Simulation summary

At the PBEsol level, TaNb6Co6 in R-3m shows an E_form of -0.24 eV per atom. According to PET-OMat-S (machine-learned potential), P substituting for S (site 1 of 2) in GaAlS3 in R32 (1 in 24) has a substitutional energy of 1.70 eV. According to HSE06, Li4AlGa3Se8 in I-4m2 has a ΔH_mix relative to LiGaSe2 (P-4m2) and LiAlSe2 (P-4m2) of 0.313 meV per atom. According to r²SCAN, PtPdAgGa in P4mm has an electronic density of states near the Fermi level (within about 0.4 eV) of 0.249 states/eV per atom. According to r2SCAN+SOC, Sr8RhAu2 in C2/m has an atomic volume of 41.0 A^3/atom. According to v2-sregTM, the (001) surface of V4W3 in I4/mmm (t_film = 10.6 Å) has an electron work function of 4.32 eV. At the r2SCAN+rVV10 level, antimony incorporated on the tin sublattice (Sb_Sn) in In2SnTeO8 in Cmmm (substituted fraction x = 1/4) shows a calculated largest energy gap near the Fermi level of 1.067 eV and a calculated E_LUMO − E_HOMO of 0.000 eV. At the LDA level, lutetium incorporated on the platinum sublattice (Lu_Pt) in PtCoO2 in R-3m (substituted fraction x = 1/7) shows an electronic density of states near the Fermi level (within about 0.4 eV) of 0.318 states/eV per atom. According to SevenNet-l3i5 (machine-learned potential), the (11-20) surface of BaCaAg2Zn2 in P-3m1 (7.0 Å film) has an E_surf of 0.50 J/m2. At the HSE06 level, tin incorporated on the silicon sublattice (Sn_Si) in orthorhombic BaSiO3 (substituted fraction x = 1/8) shows a calculated largest energy gap near the Fermi level of 5.184 eV and a calculated E_LUMO − E_HOMO of 5.184 eV. At the mBEEF level, a neutral Si-on-Ge antisite (site 3 of 3) in Ge3Si13 in Pmm2 (32-atom cell, Ge-rich) (remark: doubtful: it includes the strain energy of another functional's geometry) shows an energy of formation of -0.03 eV. According to PET-MAD-S 1.6 (machine-learned potential), strontium incorporated on the lanthanum sublattice (Sr_La) in La2ScPd4Sb3 in C222 (substituted fraction x = 1/6) has a substitutional energy of 0.55 eV. At the HISS+SOC level, the (010) surface of TiNb2Mo3 in Amm2 (t_film = 6.8 Å) shows a calculated electronic band gap of 0.00 eV. According to vdW-DF-C09, sodium incorporated on the magnesium sublattice (Na_Mg) in periclase (MgO) (substituted fraction x = 1/16) (remark: doubtful: it includes the strain energy of another functional's geometry) has a substitutional energy of 4.53 eV. According to r2SCAN+D3(BJ), W3Mo2S7Se3 in Cm has an E_form of -0.92 eV per atom. At the GFN1-xTB (tight binding) level, neutral interstitial fluorine (F_i) in Ge15C in P1 (32-atom supercell) shows an electronic density of states near the Fermi level (within about 0.4 eV) of 0.187 states/eV per atom.